First-principles data

HSE06 ΔSCF on r2SCAN geometries run on 4H-SiC, nearest-neighbor B(C)–Cl(C) pair, 4H polytype, charge 0, on the C site with 4 Si at 1.88 to 1.90 Å and the C site with 4 Si at 1.89 Å, atom: Cl with 4 Si at 2.22 to 2.60 Å, part of the defect (remark: such values missed their lab check, which had only other elements) finished: core-level Cl 2p binding-energy shift (relative to Cl on C's site at charge +3) = -1.66 eV
PBEsol ΔSCF on r2SCAN geometries run on zinc-blende CdTe in F-43m, Cl on Te's site next to interstitial H, charge 0, atom: Cl with 3 Cd at 2.62 to 3.22 Å, part of the defect (remark: such values missed their lab check, which had only other elements) finished: core-level Cl 2p binding-energy shift (relative to Cl on Te's site at charge +1) = -0.69 eV
PBEsol ΔSCF on r2SCAN geometries run on Cu2O in Pn-3m, Cl on O's site next to N on O's site, charge 0, atom: Cl with 4 Cu at 2.14 to 2.80 Å, part of the defect (remark: such values missed their lab check, which had only other elements) finished: core-level Cl 2p binding-energy shift (relative to Cl on O's site at charge +1) = -1.35 eV
r2SCAN ΔSCF run on α-Al2O3 in R-3c, Cl on O's site next to La on Al's site, charge +1, atom: Cl with 3 Al at 2.14 to 2.24 Å, 1 La at 2.66 Å and 7 O at 2.68 to 2.76 Å, part of the defect (remark: such values missed their lab check, which had only other elements) finished: core-level Cl 2p binding-energy shift (relative to Cl on O's site at charge +1) = -0.40 eV, initial-state part of the Cl 2p shift (relative to Cl on O's site at charge +1) = -0.34 eV, final-state (screening) part of the Cl 2p shift (relative to Cl on O's site at charge +1) = -0.06 eV